Calculated properties

crystal, symmetry, method, remark, ΔHf [eV per atom]
Co2Ni3Ru, "P3m1, no. 156", BLYP, doubtful: it includes the strain energy of another functional's geometry, 0.2
CdLiI3, "C2/m, no. 12", r²SCAN+D3(BJ), -, -1.2
RhRbSe2, "R-3m, no. 166", DFT-PBEsol, -, -0.7
Hf2Sn2S7Se, P3m1, rVV10, -, -1.1